Simulation summary

Experiment gives unstrained Ti (hexagonal) a band gap of 0 eV (a metal, no gap). With vdW-DF-cx, we obtain for Ti in P6/mmm (-2.4% uniaxial strain along [1-100]) a calculated bandgap of 0.00 eV.
With HSE06 hybrid DFT, we obtain for AlTi2ZrB in P4/mmm an atomic volume of 16.7 Å^3/atom.
With PET-OMAD-S (machine-learned potential), we obtain for CuRhScSi in F-43m a compression modulus of 157 GPa.
With r2SCAN+SOC, we obtain for InPdNb3Hf in P1 an average DOS within approximately ±0.4 eV of the Fermi level of 0.763 states/eV per atom.
Calculations on Ag4LiF5 in I4/m with r2SCAN+D3(BJ)-ATM yield an atomic volume of 12.5 Å^3/atom.
Calculations on HfSnGe2O8 in Cmmm with r2SCAN meta-GGA (remark: without LO-TO splitting) yield a highest optical phonon frequency at Γ of 824 cm^-1.
With GGA-PBEsol, we obtain for ZnIn2SnN4 in I-4 (+2.25% shear strain between [100] and [001]) (remark: without LO-TO splitting) a highest optical phonon frequency at Γ of 606 cm^-1.
With HSE06 hybrid DFT, we obtain for VCa5O6 in C2/m (-1% uniaxial strain along [010]) (remark: not the ground state) a maximum distance from V to its first-shell neighbors of 2.277 Å and an average transverse strain of 0.228 %.
Calculations on Al2PtIr in Cmmm with HSE06 hybrid DFT yield a compression modulus of 229 GPa.
With DFT-LDA, we obtain for ordered Cd0.75Hg0.25Se in I-42m an E_form of -0.45 eV/atom.
Calculations on Ga5InAs6 in P31m (+3% uniaxial strain along [11-20]) with HSE06 hybrid DFT yield an average transverse strain of -0.627 %.
With HSE06 hybrid DFT, we obtain for ZnAgCuPt in P4mm an E_form of -0.23 eV/atom.
Calculations on ordered Cs0.5K0.5BeBr3 in Cm (-1.5% biaxial strain in the (100) plane) with MN12-SX yield a calculated bandgap of 4.83 eV.
With PET-OMat-S (machine-learned potential), we obtain for MgRb2CsCl5 in Immm a compression modulus of 17 GPa.
Calculations on ordered Sn0.1Ge0.3Si0.6 in Imm2 (+3% biaxial strain in the (100) plane, other dimensions held) with GFN1-xTB (tight binding) (remark: doubtful: the gap is so narrow that the bands may be crossed or inverted) yield a calculated minimum direct band gap of 0.116 eV.
Calculations on AuCs4Br3 in Cmmm with PET-OMAD-S (machine-learned potential) yield a compression modulus of 12 GPa.